* Be₃P₂ (space group P-42₁m, No. 113): r²SCAN+rVV10 B_0 100 GPa
* InMg₂SbN₄ (102) (space group I-42m, No. 121): DFT-r2SCAN E_vac − E_VBM 4.7 eV
* γ-WO₃: r²SCAN+U computed smallest valence-to-conduction band separation at the same k-point 2.20 eV [experimental value: smallest direct gap 3.5 eV (direct optical gap, photoelectrochemical)]
* FeSrBa₄Sb₂O₁₂ (space group Fmm2, No. 42): r²SCAN+U modulus of elasticity in shear 61 GPa, Young's modulus 149 GPa
* Ag2ZnSnS4 (space group I-42m): phonons at Γ and the response to a field (r²SCAN) static dielectric constant used in AMSET 9.8, effective phonon energy for polar optical scattering 34 meV
* LiYMgWN4 (space group Pc): DFT-HSE06 computed energy gap 4.2 eV
* Ti5V2O13 (space group P-1): r²SCAN+U enthalpy of formation -3.1 eV atom⁻¹
* GaLaN₂ (space group P3₁21, No. 152): MPB, on r²SCAN with the gap of HSE06 minimum pitch between two waveguides at 532 nm 579 nm
* SnGaLaSrO₆ (space group P2₁, No. 4), wavelength: 248, thickness: 2000, diameter: 50, bias: 3, gap: HSE06, bands: semilocal, shift: 0.28: HSE06, with r²SCAN's spin-orbit correction and a shift set by hand (remark: with an input set by hand) computed bandgap of the photodiode absorber 4.67 eV
* Pd₃Fe (space group Pmmn, No. 59): DFT-r2SCAN atomic volume 14 Å3/atom
* SiS₂ (space group R3m, No. 160): rev-vdW-DF2 computed energy gap 0.0 eV
* KLu2CuO4 (space group P-3m1): DFT-r2SCAN atomic volume 15 Å3/atom
* Cu4MgNb2Te8 (space group C2), temperature: 600, bands: hse06, carriers: holes, doping: 19: AMSET without the carriers' screening of phonons (r²SCAN's bands fitted to HSE06's, with spin-orbit coupling) μ_h (AMSET, 600 K) 23 cm²/(V s), hole mobility μ_h at 600 K along the second-highest-mobility axis (AMSET) 32 cm²/(V s), POP share of the total hole scattering rate at 600 K (pure crystal) 87 %, polar optical phonon scattering rate of holes in the pure crystal at 600 K 64.8 per ps, μ_h (p = 10¹⁹ cm⁻³, 600 K, AMSET) 16 cm²/(V s), AMSET-predicted p-type electrical conductivity at a carrier density of 10¹⁹ cm⁻³ and T = 600 K 26 S/cm
* Be₇MgTe₈ (space group F-43m, No. 216): r²SCAN+rVV10 computed energy gap 2.4 eV
* Nb₂B (110) (space group P4₂/mnm, No. 136): DFT-r2SCAN electron work function 3.3 eV
* V₃BiO₉ (100) (space group C2/c, No. 15): r²SCAN+rVV10 (remark: may be polar) specific surface energy 0.8 J m-2